{"compound": "dibismuth tritelluride", "space_group": "R3m, rhombohedral", "measured": "Bi2Te3 (tetradymite-type, R-3m): band gap = 0.13 eV (300 K)", "method": "HSE06+D3", "calculated band gap [eV]": 0.71}
{"compound": "LaRu2Ge2", "space_group": "I4/mmm", "system": "(100) surface, 8.5 Å film", "method": "r²SCAN", "surface energy γ [J m-2]": 1.89}
{"compound": "Zr4Ag3AuZn8", "space_group": "Imm2, orthorhombic", "method": "HSE", "E_f [eV per atom]": -0.24}
{"compound": "MgYScAl", "space_group": "F-43m, cubic", "method": "OFR2", "remark": "doubtful: it includes the strain energy of another functional's geometry", "E_f [eV per atom]": -0.30}
{"compound": "RuPtNiAl3", "space_group": "P4mm, tetragonal", "system": "point defect Zn(Pt), 1/4 substitution", "method": "GGA-PBEsol", "substitution energy E_sub [eV]": 1.95}
{"compound": "PtSn2(010) surface", "space_group": "P21/c, monoclinic", "system": "slab thickness = 6.6 Å", "method": "r2SCAN+SOC", "remark": "doubtful: it includes the strain energy of another functional's geometry", "surface energy γ [J m-2]": 0.82}
{"compound": "Pt3Cu2In(010) surface", "space_group": "Cmmm, orthorhombic", "system": "slab thickness = 6.0 Å", "method": "r²SCAN", "vacuum work function [eV]": 4.91}
{"compound": "boron monoselenide", "space_group": "Fmm2, orthorhombic", "system": "2D form, 1 monolayer", "method": "DFT-LDA", "electron affinity (EA) [eV]": 3.30}
{"compound": "Hf4AuGaN2", "space_group": "P-6m2, hexagonal", "method": "r²SCAN", "lattice parameter a [Å]": 3.232, "c-axis lattice parameter [Å]": 13.82}
{"compound": "La6Rh2CoPt", "space_group": "R3", "system": "Ag substituting for Rh (next to 1 Co and 6 La), 1 in 8", "method": "r²SCAN", "lattice parameter a [Å]": 7.166, "c-axis lattice parameter [Å]": 19.91, "⟨d⟩ from the doped site to its 7 NNs [Å]": 3.102, "volume change per atom [%]": 0.842}
{"compound": "ordered Cd0.25Hg0.75Te", "space_group": "P-4m2, tetragonal", "system": "neutral point defect V(Te) (next to 2 Cd and 2 Hg), 32-atom simulation cell", "method": "GW (G0W0@r2SCAN)", "calculated largest energy gap near the Fermi level [eV]": 0.734, "calculated HOMO-LUMO gap [eV]": 0.734}
{"compound": "ScNbP(010) surface", "space_group": "Pnma, orthorhombic", "system": "slab thickness = 10.6 Å", "method": "GGA-PBEsol", "vacuum work function [eV]": 3.68}
{"compound": "YRhAu2(100) surface", "space_group": "I-4m2, tetragonal", "system": "slab thickness = 8.3 Å", "method": "DFT-LDA", "DOS near EF (about ±0.2 eV) [states/eV per atom]": 0.365}
{"compound": "HfVGe(100) surface", "space_group": "P4/nmm, tetragonal", "system": "slab thickness = 14.6 Å", "method": "vdW-DF3-opt1", "remark": "doubtful: it includes the strain energy of another functional's geometry", "surface energy γ [J m-2]": 2.68}
{"compound": "CuFeSb", "space_group": "R-3m, rhombohedral", "system": "point defect Pd(Cu) (6-fold site), 1/8 substitution", "method": "PBEsol+DMFT", "maximum long-time d-shell magnetic moment in the paramagnetic phase [μB]": 1.200, "largest unscreened (instantaneous) d-shell local moment [μB]": 2.058}
{"compound": "NaLi2LaP2", "space_group": "P-3m1", "system": "Hg substituting for Li, 1 in 18", "method": "HSE", "calculated largest energy gap near the Fermi level [eV]": 1.145, "calculated HOMO-LUMO gap [eV]": 0.000}